Computed values

Calculations on pseudomorphic Zr on clean cubic TaN(100) with rev-vdW-DF2 (remark: the same calculation in r2SCAN+rVV10 missed its lab check on wetting; a layer relaxed to another structure in this method; a soft, vacancy-free slab, unlike the real crystal; the slab's layers can slide, which moves energies by 0.2 eV) yield a ΔE per atom for adding monolayer 3 from unstrained bulk metal of -0.15 eV.
Calculations on Zr-substituted perovskite SrTiO3 (1 Zr on Ti sites per 8 formula units) (at zero stress) with LDA (remark: not checked against measurements) yield an excess energy over a mechanical mixture of 0.875 perovskite SrTiO3 and 0.125 perovskite SrZrO3 of 46.7 meV per formula unit.
With transition-state theory on r2SCAN+rVV10, we obtain for one H2O molecule in amorphous-phase Ta2O5 (bottleneck of one cell, ring = 5 Ta + 5 O, d(bottleneck center–nearest atom) = 1.7 Å in the unperturbed host, guest–host d_min = 1.77 Å for H···O) (remark: not checked against measurements; a learned potential made the glass; may hold only below about 10^-4 Pa; for the intact gas, which may also react with the glass; a lower path may be missing; uncertain by an order of magnitude or more; a real film may be far more permeable) a log10 of that cell's dilute-gas permeability in mol/(m s Pa) at 25 °C of -34.3.
Calculations on the aqueous cleavage of the Si-O bond of Si(OH)3-OGe(OH)3 (a cluster model of SiGe's oxide) by water (helped by H3PO4) (associative pathway, 3 additional explicit waters, etchant concentration 1 mol/L) with ωB97M-V/SMD//B3LYP-D4 (remark: this method missed its lab check) yield an IM3 adduct electronic energy (vs. free reactants) of -11.6 kJ/mol, a TS4 electronic energy relative to infinitely separated reactants (Si-O bond scission) of -6.2 kJ/mol and an electronic energy change from the isolated reactants to the product complex of -52.6 kJ/mol.
Calculations on a single Ru adatom on Ru(0001) under 1.5% of biaxial tension with transition-state theory on RPBE with r2SCAN+rVV10's prefactor (remark: not checked against measurements) yield a site-to-site jump frequency per path along the easiest direction at 25 °C of 670 s⁻¹, a site-to-site jump frequency per path along the easiest direction at 100 °C of 62000 s⁻¹, a site-to-site jump frequency per path along the easiest direction at 250 °C of 1.1e+07 s⁻¹ and a site-to-site jump frequency per path along the easiest direction at 400 °C of 1.8e+08 s⁻¹.
Calculations on an K atom inserted into amorphous LaAlO3 (EF = (E_VBM + E_CBM)/2) with PBEsol on r2SCAN geometries (remark: not checked against measurements; a learned potential made the glass) yield a ground-state charge state of 1 e.
Calculations on Mg-doped, O-deficient tetragonal HfO2 (P42/nmc) with Mg on 3.12% of cation sites and compensating vacancies on 1.56% of O sites (in-plane lattice fixed to the polar phase's (111) plane at -3% biaxial strain, most stable orientation of this phase, one Hf31MgO63 special quasirandom structure) with HSE06 on r2SCAN+rVV10 geometries (remark: the same calculation in r2SCAN+rVV10 missed its lab check; the tetragonal cell is distorted, and is tetragonal only on average) yield an energy referenced to the polar Pca21 film of -41.9 meV per formula unit.
Calculations on a freestanding (001)-oriented monoclinic HfO2 (P21/c) thin film with a thickness of 8 cation layers (2 H2O adsorbed on each surface per 26 Å² cell) with HSE06 on r2SCAN+rVV10 geometries (remark: not checked against measurements) yield an E_rel w.r.t. monoclinic P21/c bulk and H2O(g) at 0 K of 6.0 meV per cation.
Calculations on an O atom (neighbours Ga at 1.92 Å (which has 4 O), Zn at 1.94 Å (4 O), Ga at 2.00 Å (4 O), Ga at 2.18 Å (5 O); 2.53 Å from the defect) at interstitial H (charge 0; as H on metal; nearest metals Zn at 1.8 Å, Zn at 2.1 Å, In at 2.6 Å, Zn at 2.8 Å and In at 3.1 Å) in amorphous InGaZnO4 (cooled at 3 K/ps) with r²SCAN (remark: a learned potential made the glass; the structure isn't a minimum in HSE06; this form is never the stable one in HSE06) yield a s-orbital spin population in the atom's PAW sphere of 0.002 electrons and a p spin population ρp inside the atom's PAW sphere of 0.050 electrons.
With scalar-relativistic r2SCAN, we obtain for an isolated pair of neutral F and Br atoms (lowest electronic state found, the interaction energy over the bare nuclei's repulsion) (remark: not checked against measurements) a screening function χ at an internuclear separation of 0.45 Å of 0.0871, a screening function χ at an internuclear separation of 0.5 Å of 0.0717, a screening function χ at an internuclear separation of 0.6 Å of 0.0499, a screening function χ at an internuclear separation of 0.7 Å of 0.0345, a screening function χ at an internuclear separation of 0.8 Å of 0.0228 and a screening function χ at an internuclear separation of 0.9 Å of 0.0145.
With PBEsol, we obtain for perovskite PbTiO3 ((001) film at 0% biaxial strain, space group Amm2) (remark: not checked against measurements) a lowest zone-center optical phonon frequency of the 20-atom cell without LO-TO splitting of 31 1/cm and a highest zone-centre optical phonon frequency in the 20-atom cell without LO-TO splitting of 794 1/cm.
With HSE06 on r2SCAN+rVV10 geometries, we obtain for monoclinic (P21/c) HfO2 with Ga on 12.5% of the cation sites and Nb on 12.5% of the cation sites (stress-free, one quasi-random Hf24Ga4Nb4O64 cell) (remark: not checked against measurements) a computed energy gap (counting any defect levels) of 4.4 eV.